First-principles data

At the RPBE//rev-vdW-DF2 level, the reaction CH2CCH* → CH2CC* + H* on Al/Ir-terminated IrAl(110) (remark: a much lower path may exist) shows an activation energy from the adsorbed reactant of 1.41 eV. At the optB88-vdW//rev-vdW-DF2 level, the reaction Ta(N(CH3)2)2N* → Ta(N(CH3)2)2* + N* on N-terminated ε-TaN(10-11) (remark: the same calculation in rev-vdW-DF2 missed its lab check; the saddle has no imaginary mode on a rigid slab) shows an activation energy from the adsorbed reactant of 1.65 eV. According to r²SCAN+rVV10//rev-vdW-DF2, *CH3NC(CH3)NCHO → *CH3NC(CH3)NCO + *H over Cu(111) (remark: the same calculation in rev-vdW-DF2 missed its lab check) has an activation energy from the adsorbed reactant of 1.25 eV. According to r²SCAN+rVV10//rev-vdW-DF2, the reaction Mo(N(CH3)2)4* → Mo(CH3NCH2)(N(CH3)2)3* + H* on Mo(110) precovered with 11.4 H per nm² (in-plane cell area 1.75 nm²) (remark: the same calculation in rev-vdW-DF2 missed its lab check on clean surfaces' barriers) has an activation energy from the adsorbed reactant of 0.64 eV, an apparent activation barrier, referenced to the gas-phase reactant of -2.66 eV and a ΔΔE_TS (covered − clean, each vs. gas phase) of 1.30 eV.